When the reaction CCl4(g) → CCl3* + Cl* (dissociative adsorption; CCl3 goes to the As atom and Cl to the Ga atom) at the two atoms of one dimer (bare Ga and bare As) on clean (001) surface of GaAs in the c(4×4)α reconstruction (mid-block dimer, 1.28 nm² periodic cell) is calculated with r2SCAN+rVV10 (remark: this method missed its lab check on barriers), the surface reaction barrier from the adsorbed reactant, E_act is 0.37 eV, the apparent barrier referenced to separated reactants is -0.25 eV, the activation energy for the back reaction is 1.65 eV and the overall energy barrier (largest rise from any state to a later one) is 0.37 eV.
We ran r2SCAN ΔSCF on a defect pair of a fluorine-for-nitrogen substitution and a sulfur-for-nitrogen substitution (F_N–S_N) in wurtzite gallium nitride (charge +1, atom: F with 3 Ga at 1.92 to 2.41 Å, part of the defect) (remark: such values missed their lab check, which had only other elements) and found that its F 1s core-level binding energy shift relative to substitutional F on the N site in charge state +2 is -1.38 eV, its initial-state F 1s binding-energy shift with respect to the F_N defect with charge +2 is -1.70 eV and its final-state screening term in ΔE_B(F 1s) relative to F_N(q = +2) is 0.32 eV.
When a Zr atom (in C9H17N2O3Zr; bonded to 2 N and 5 C, and to 2 O of the surface) of the adsorbed product of the step O-Zr(C5H5)(NMe2)2* + O3 → O-Zr(C5H5)(NMe2)(NMeCH2-OOOH)* (earlier: ZrCp(NMe2)3 binds at O-H and loses NMe2 as HNMe2) on (-111)-oriented monoclinic ZrO2 after surface hydroxylation (4.5 × 10¹⁴ OH/cm² in bridging sites) (surface coverage 0.75 nm⁻²) is calculated with HSE06 ΔSCF on r2SCAN+rVV10 geometries (remark: its lab check passed, but had no case like this; its calibration, in a metal, may not carry over; the product may have lower forms; less sure for a transition metal in a compound), the BE(Zr 3d5/2) relative to E_vac of the surface prior to adsorption (single-line experimental calibration) is 185.68 eV.
We ran DFT-r2SCAN on ZrO2 with the monoclinic P21/c structure and dual cation substitution by Sr (3.12%) and W (3.12%) (no applied stress, one SQS realization with cell contents Zr30SrWO64) (remark: not checked against measurements) and found that its energy referenced to the polar Pca21 structure is -39.6 meV per formula unit.
When a defect pair of a chlorine-for-carbon substitution and a titanium-for-silicon substitution (Cl_C–Ti_Si) in 4H-silicon carbide (ground-state configuration in each charge state) is calculated with DFT-r2SCAN (remark: the spin is unsure; not checked against measurements), the trap level E_t − E_v (+/2+) is 1.70 eV, the pressure coefficient of the (+2/+1) charge transition level with respect to the valence band edge is 8 meV/GPa and the pressure coefficient of E_C − ε(+2/+1) is -6 meV/GPa.
When the gas-phase reaction ReF6 + HCl → ReClF5 + HF is calculated with PBE0-D3(BJ)//ωB97X-D3(BJ) (remark: the same calculation in ωB97M-V missed its lab check on activation energies; strong spin-orbit coupling is left out), the doublet TS enthalpy relative to isolated reactants (T = 298 K) is 88.7 kJ/mol.
When the COOH* → CO2* + H* step on a η2-CuAl(001) slab with Al/Cu termination, Miller indices referred to axes b < c < a is calculated with rev-vdW-DF2 (remark: this method missed its lab check), the activation energy from the adsorbed reactant is 0.98 eV.
We ran rev-vdW-DF2 on N diffusing outward at the Ti(0001) surface (N coverage 1.9 nm⁻², lowest-energy subsurface site (depth ≤ 2.15 Å) → lowest-energy adsorption site) (remark: this method missed its lab check; magnetic, but relaxed without spin) and found that its E_a (overall, without ZPE) is 1.12 eV, its zero-point energy correction to the barrier is -0.05 eV and its frequency prefactor evaluated at 300 °C is 1.1e+13 s⁻¹.
When Br on O's site in ZnInGaO4 in R3m (ordered model, (1 Ga + 3 Zn)-coordinated O site, charge +1) is calculated with DFT-r2SCAN, the distance of the bromine atom from its nominal lattice position is 0.34 angstrom.
We ran HSE06 ΔSCF on r2SCAN+rVV10 geometries on a C atom (bonded to 3 H and N; 4.9 Å above the adsorbate-free surface's top heavy atom; one of 2 alike) of intact adsorbed Hf(NEtMe)4 on bare (111) slab of bixbyite-phase In2O3 (surface coverage 0.56 nm⁻²) (remark: its lab check passed, but had no case like this) and found that its BE(C 1s) relative to E_vac of the surface prior to adsorption (single-line experimental calibration) is 290.60 eV.
We ran LAK on r2SCAN geometries on an O atom (bonded to 1 In, 1 Ga and 2 Zn; 3.82 Å from the defect) at an O vacancy holding one H (charge -1; as H on metal; the missing O was bonded to 1 In, 1 Ga and 1 Zn; nearest metals Zn at 1.5 Å, Ga at 1.8 Å, In at 2.0 Å, Ga at 2.7 Å and Zn at 3.5 Å) in amorphous In-Ga-Zn oxide (In:Ga:Zn = 2:1:1) (remark: such values missed their lab check; a learned potential made the glass; the structure isn't a minimum in HSE06; it may ionize in a larger cell; metals trap two of the electrons, and in HSE06 such forms are almost never as stable as charge +1) and found that its C_Q(¹⁷O) is 3.84 MHz.
We ran PBEsol on HSE06 geometries on an osmium-for-silicon substitution (Os_Si) in quartz (silica) in P3_221, trigonal (charge +2, spin 1, about C2 symmetry, nucleus: Os with 4 O at 1.77 to 1.78 Å, part of the defect and with the most spin) (remark: transition-metal guests' couplings missed their lab check; the ground state is unsure; the orbital term is left out, and may be large; the isotropic part lacks core polarization) and found that its ¹⁸⁹Os anisotropic hyperfine parameter b (A_∥ = a + 2b) is -9.45 MHz.